the Wannier-Mott model (on r2SCAN's masses and permittivity) gives BaCdS₂ (barium cadmium sulfide) (Pnma, #62) a Wannier-Mott exciton radius of 11.4 Å and a Wannier–Mott exciton Rydberg energy Ry* of 0.112 eV.
the Wannier-Mott model (on r2SCAN's masses and permittivity) predicts that chalcopyrite CuGaTe2 (I-42d) has a Wannier-Mott exciton radius of 114.6 Å and a Wannier–Mott exciton Rydberg energy Ry* of 0.005 eV.
the Wannier-Mott model (on r2SCAN's masses and permittivity) predicts that ZnAl₂Se₄ (zinc aluminum selenide) (Fd3̄m, #227) has a Wannier-Mott exciton radius of 35.8 Å and a Wannier–Mott exciton Rydberg energy Ry* of 0.029 eV.
the Wannier-Mott model (on r2SCAN's masses and permittivity) gives MoTe4Br (P-1) a Wannier-Mott exciton radius of 17.6 Å and a Wannier–Mott exciton Rydberg energy Ry* of 0.037 eV.
the Wannier-Mott model (on r2SCAN's masses and permittivity) gives cubic K₂SiH₆ (Fm3̄m, #225) a Wannier-Mott exciton radius of 3.6 Å and a Wannier–Mott exciton Rydberg energy Ry* of 0.716 eV.
the Wannier-Mott model (on r2SCAN's masses and permittivity) gives RbBaInAs2 (C2/m) a Wannier-Mott exciton radius of 8.1 Å and a Wannier–Mott exciton Rydberg energy Ry* of 0.121 eV.
the Wannier-Mott model (on r2SCAN's masses and permittivity) predicts that Ag₇(PO₄)Te₂ (R3, #146) has a Wannier-Mott exciton radius of 15.2 Å and a Wannier–Mott exciton Rydberg energy Ry* of 0.080 eV.
the Wannier-Mott model (on r2SCAN's masses and permittivity) gives hexagonal Li₃P (P6₃/mmc, #194) a Wannier-Mott exciton radius of 9.6 Å and a Wannier–Mott exciton Rydberg energy Ry* of 0.123 eV.
the Wannier-Mott model (on r2SCAN's masses and permittivity) gives HgWO₄ (mercury tungsten oxide) (P2/c, #13) a Wannier-Mott exciton radius of 4.0 Å and a Wannier–Mott exciton Rydberg energy Ry* of 0.325 eV.
the Wannier-Mott model (on r2SCAN's masses and permittivity) gives cristobalite-type BAsO₄ a Wannier-Mott exciton radius of 3.0 Å and a Wannier–Mott exciton Rydberg energy Ry* of 0.853 eV.
the Wannier-Mott model (on r2SCAN's masses and permittivity) predicts that Zn2NF (P212121) has a Wannier-Mott exciton radius of 8.5 Å and a Wannier–Mott exciton Rydberg energy Ry* of 0.206 eV.
the Wannier-Mott model (on r2SCAN's masses and permittivity) predicts that chalcopyrite AgAlS₂ (I4̄2d, #122) has a Wannier-Mott exciton radius of 14.5 Å and a Wannier–Mott exciton Rydberg energy Ry* of 0.093 eV.
the Wannier-Mott model (on r2SCAN's masses and permittivity) predicts that RbCu₃S₂ (rubidium copper sulfide) (C2/m, #12) has a Wannier-Mott exciton radius of 20.1 Å and a Wannier–Mott exciton Rydberg energy Ry* of 0.053 eV.
the Wannier-Mott model (on r2SCAN's masses and permittivity) predicts that CuGaAlSbTe₂ (Imm2, #44) has a Wannier-Mott exciton radius of 97.4 Å and a Wannier–Mott exciton Rydberg energy Ry* of 0.007 eV.
the Wannier-Mott model (on r2SCAN's masses and permittivity) gives Zn₂SeIBr (Imm2, #44) a Wannier-Mott exciton radius of 15.1 Å and a Wannier–Mott exciton Rydberg energy Ry* of 0.103 eV.
the Wannier-Mott model (on r2SCAN's masses and permittivity) gives Ga₁₁P₉Se₂S (I2₁2₁2₁, #24) a Wannier-Mott exciton radius of 31.1 Å and a Wannier–Mott exciton Rydberg energy Ry* of 0.027 eV.